Simulation summary

r²SCAN predicts that boron arsenide (BAs) [F4̄3m] ((111)[112̄] shear at a constant hydrostatic pressure of 8 GPa, other stress components relaxed, stress and strain relative to the hydrostatic state) has a shortest B-As distance (among the unstrained crystal's neighbours, at the highest stress) of 2.01 Å and a longest B-As distance (among the unstrained crystal's neighbours, at the highest stress) of 2.20 Å.